Calculated properties

amorphous oxide with a metal composition of In:Ga:Zn = 10:1:1, O atom (bonded to 3 In and 1 Ga; 2.75 Å from the defect) at an O vacancy holding one H (charge +1; as H on metal; the missing O was bonded to 2 Ga and 1 Zn; nearest metals Ga at 1.8 Å, Zn at 1.9 Å, Ga at 2.8 Å, Ga at 3.2 Å and In at 3.5 Å) | r2SCAN (remark: not checked against measurements; a learned potential made the glass; without the cell's charged background, about 0.2 eV higher per unit of positive charge; with the core hole its sign may differ) | initial-state O 1s binding-energy shift (relative to its element's mean in the defect-free film): 0.37 eV | initial-state O 1s binding-energy shift (relative to the same atom without the defect): -0.01 eV
the reaction HCOOH* → CHOH* + O* on Ru(10-15) precovered with 0.6 cymene per nm², 1.69 nm² cell, cymene: p-cymene | RPBE//rev-vdW-DF2 (remark: the barrier may be far too high, as the path may not begin at the reactant's lowest pose; the search may have missed a lower arrangement of the layer) | reverse activation barrier from the separately adsorbed products: 1.63 eV
amorphous oxide with a metal composition of In:Ga:Zn = 1:1:4, Zn atom (bonded to 4 O; 3.74 Å from the defect) at an O vacancy holding one H (charge -1; as H on metal; the missing O was bonded to 1 In, 1 Ga and 2 Zn; nearest metals Ga at 1.9 Å, Zn at 2.1 Å, In at 2.4 Å, Zn at 2.6 Å and In at 3.3 Å) | r2SCAN (remark: such values missed their lab check; a learned potential made the glass; it may ionize in a larger cell; metals trap two of the electrons, and in HSE06 such forms are almost never as stable as charge +1) | quadrupole coupling C_Q of ⁶⁷Zn: 15.7 MHz | field-gradient asymmetry η: 0.78
(Bi, Li) co-doped BaTiO$_{3}$ perovskite (1 Bi and 1 Li on Ba sites per 8 f.u.), lowest in energy of the arrangements tried, relaxed to σ$_{ij}$ = 0, P4mm space group | PBEsol (remark: not checked against measurements) | lowest zone-center optical phonon (40-atom cell, no LO-TO splitting): 71 cm-1 | highest zone-center optical phonon (40-atom cell, no LO-TO splitting): 795 cm-1
gas-phase dissociative electron attachment e⁻ + V(OH)(OEt)3 → V(OH)(OEt)2 + OEt⁻ | r2SCAN-D4//ωB97X-D3(BJ) (remark: not checked against measurements) | thermochemical threshold energy at 0 K: 2.17 eV
zinc-blende GaAs (F$\bar{4}$3m), zirconium incorporated on the gallium sublattice, charge 0, spin 1/2, about D2 symmetry, nucleus: Ga with 4 As at 2.44 to 2.46 Å, 4.05 Å from the atom with the most spin, mean of 4 alike | PBEsol on HSE06 geometries | net spin on the atom (in its Voronoi cell): 0.013 electrons
hydroxylated (111) surface of MgO bearing 13.1 bridging OH groups per nm², following uptake of 6.6 HCl molecules per nm², removal of one surface atom as H2O(g), 0.92 nm^2 surface supercell | HSE06//r2SCAN+rVV10 (remark: not checked against measurements; a rebuilt layer, which a real surface needn't reach; an upper bound) | removal energy (at the easiest site found, with any ligands taken from the surface): 1.30 eV
ferroelectric Pca2_1 Hf$_{0.5}$Zr$_{0.5}$O$_{2}$(001) film sandwiched between Ti-terminated TiN(111) electrodes under short-circuit conditions, 8 cation planes thick, ordered alloy, rock-salt TiN strained to fit the film, abrupt single-domain model, polarization counted from cubic fluorite, with Ru in place of the metal of the electrode's first plane at its top interface, at the bottom electrode | spin-polarized r2SCAN+rVV10 on geometries relaxed without spin (remark: the same calculation in r2SCAN+rVV10 missed its lab check; includes any change in the interface's bonding) | change in the electron barrier on polarization switching (pointing away from the electrode minus toward it): 0.78 eV
β-Ga$_{2}$O$_{3}$ (C2/m), sulfur incorporated on the oxygen sublattice, O site type: 3 × Ga at mean 1.91 Å, spin polarization 0 μB at q = +4 and 1 μB at q = +3, metastable minimum used for q = +4 | HSE06 (remark: it has rearranged away from the named sites; the same atoms are lower as another defect; a lower electronic state was found; one charge is never the lowest (negative U); such values missed their lab check) | relaxation energy (charge +4, from the geometry of charge +3): 3.09 eV
NiF$_{2}$(s) (P42/mnm), etch reaction NiF2(s) + H(Me2amd)(g) → NiF(Me2amd)(g) + HF(g) (Me2amd = N,N'-dimethylacetamidinate) | ωB97M-V//r2SCAN+rVV10 (remark: only r2SCAN+rVV10 has a lab check's verdict) | overall reaction energy per atom removed: 3.14 eV
amorphous indium-gallium oxide (3:1 In:Ga), Ga atom (bonded to 4 O; 3.29 Å from the defect) at an O vacancy with one H 2.6 Å away (charge -1; as H on metal; the missing O was bonded to 3 In; the metals nearest to the vacant site are In at 1.6 Å, In at 2.2 Å, In at 2.5 Å, In at 2.8 Å and Ga at 3.0 Å) | HSE06 on r2SCAN geometries (remark: such values missed their lab check; a learned potential made the glass; it may ionize in a larger cell; metals trap two of the electrons, and in HSE06 such forms are almost never as stable as charge +1) | quadrupole coupling C_Q of ⁷¹Ga: 17.8 MHz
single Zn adatom at a close-packed step of W(110) | r2SCAN+rVV10 (remark: this method missed its lab check on barriers; the slab's magnetism may be an artefact) | hopping barrier on the upper terrace: 0.326 eV | hopping barrier along the step's foot: 0.381 eV | barrier for descending the step by a hop, from its upper edge: 0.463 eV | Ehrlich-Schwoebel barrier by a hop (descent saddle less terrace saddle): 0.194 eV
CH$_{3}$NC* → CH$_{2}$NC* + H* on the Ni-terminated δ-Ni$_{2}$Si(100) surface (b < a < c setting) with 15.3 Si/nm² preadsorbed, cell cross-section 1.05 nm^2 | RPBE//rev-vdW-DF2 (remark: the barrier may be too high, as the path starts above the reactants' lowest state; the surface itself rearranges) | activation barrier from the adsorbed reactant: 1.16 eV | reverse activation barrier from the separately adsorbed products: 1.08 eV | energy of the transition state less that on the clean surface, both relative to the gas: 0.55 eV
reaction Ta(Cp)* + H* → Ta* + CpH* on N-terminated ε-TaN(10-11) | rev-vdW-DF2 (remark: this method missed its lab check; only an estimate, as no saddle converged) | activation barrier from the separately adsorbed reactants: 4.23 eV
gas-phase reaction InH(CH$_{3}$)$_{2}$ + H$_{2}$ → InH$_{2}$(CH$_{3}$) + CH$_{4}$ | ωB97X-D3(BJ) | reaction entropy at 298 K and 1 bar: 13.6 J/(mol K) | zero-point contribution to the reaction enthalpy: 13.4 kJ/mol
amorphous InGaZnO4, reaction In-O + H2 → In-H + H-O of one molecule with one In-O bond, at one 2.26 Å bond picked as typical, with the attacked In bonded to 6 O, and the leaving O to 2 Zn and 2 In at angles of 90°, 99° and 132° to the bond | PBE0-D3(BJ) on r2SCAN+rVV10 geometries (remark: barely checked against measurements; a learned potential made the glass; probably about 0.2 eV too low, to judge by coupled cluster on molecules; the search is unsure in glasses with a metal; reducing the cations instead may be far more favourable) | transition-state energy (relative to the free gas and the empty glass): 1.55 eV | activation barrier (from the molecule's lowest state beside the bond): 0.70 eV
Ni$_{3}$Si (Pm$\bar{3}$m), I bound to the Ni vacancy | r2SCAN+rVV10 on rescaled r2SCAN geometries (remark: not checked against measurements; the lowest interstitial has a host atom off its site, which may take a high barrier to reach; the whole cell distorts with the interstitial, so it may depend much on the cell's size; the small cell strains the interstitial, raising its energy) | log10 of the vacancies per host atom needed to trap half of the I (100 °C): -61.5 | log10 of the vacancies per host atom needed to trap half of the I (400 °C): -33.7 | log10 of the vacancies per host atom needed to trap half of the I (800 °C): -20.8
intermediate in the aqueous cleavage of the Si-H bond of Si(OSiH3)2(SiH3)-H (a cluster model of silicon's native oxide) by NH2O⁻, 3 further explicit waters, etchant at 1 mol/L, associative path; at this point: adduct | B3LYP-D4/C-PCM | Si-H distance (bond to the leaving group): 1.499 Å
phosphosilicate glass (P/Si molar ratio 0.125, simulated as Si$_{32}$P$_{4}$O$_{74}$), reaction P-O + H2S → P-SH + H-O of one molecule with one P-O bond, one representative bond, r = 1.56 Å, attacked atom P (neighbors O ×4), leaving atom O (neighbors P ×1, Si ×1, bond angle 153°) | rev-vdW-DF2 on r2SCAN+rVV10 geometries (remark: the same calculation in r2SCAN+rVV10 missed its lab check on reaction energies; the glass is a bond-switching model) | reaction energy (from the free gas and the empty glass, negative if favourable): 0.72 eV
threefold-coordinated Si with two Si and one O neighbours and a dangling bond, near the SiO$_{2}$/Si(001) interface (model 3), 0.7 Å into the Si from interface 2, total charge -1, reaction: Si-H + H in a bond of the channel → bare Si + H2 | r2SCAN (remark: one path at one site in one model; the bonds that change differ from those named; the products have a lower arrangement; the same calculation in HSE06 missed its lab check) | reaction energy (final less initial state): 0.86 eV
the reaction HfF4* → HfF3* + F* on Hf/N-terminated HfN(100) | harmonic transition-state theory on optB88-vdW//rev-vdW-DF2 (remark: the same calculation in rev-vdW-DF2 missed its lab check on barriers) | log10 of the forward rate constant in s⁻¹ (200 °C): 0.3 | log10 of the forward rate constant in s⁻¹ (300 °C): 2.5 | log10 of the forward rate constant in s⁻¹ (400 °C): 4.1 | log10 of the backward rate constant in s⁻¹ (300 °C, per site at unit coverages): 4.9 | log10 of the reaction probability per collision from the gas (300 °C): 0.0
ZrO$_{2}$ in the tetragonal P42/nmc structure with Ca replacing 6.25% of the cations, charge-balanced by vacancies on 3.12% of the O sites, lattice-matched to the polar phase's (001) plane under 0% biaxial strain, own minimum-energy orientation, cation disorder from a single Zr$_{30}$Ca$_{2}$O$_{62}$ SQS | r2SCAN+rVV10 (remark: not checked against measurements; the tetragonal cell is distorted, and is tetragonal only on average) | mean optical permittivity: 4.95
gas-phase ion-pair formation e⁻ + IrCp(NCMe) → Ir(NCMe)⁺ + Cp⁻ + e⁻, NCMe: acetonitrile | B2GP-PLYP-D3(BJ)//ωB97X-D3(BJ) (remark: not checked against measurements) | thermochemical threshold energy at 0 K: 10.12 eV
the reactant complex of the gas-phase protolysis Ga(C2H5)2(CH3O) + CH3OH → Ga(C2H5)(CH3O)2 + C2H6, singlet | ωB97X-D3(BJ) | Ga-C distance (bond that the reaction breaks): 1.97 Å | Ga-C Mayer bond order (bond that the reaction breaks): 1.01 | H-O distance (bond that the reaction breaks): 0.98 Å | H-O Mayer bond order (bond that the reaction breaks): 0.89 | Ga-O distance (bond that the reaction forms): 2.15 Å | Ga-O Mayer bond order (bond that the reaction forms): 0.35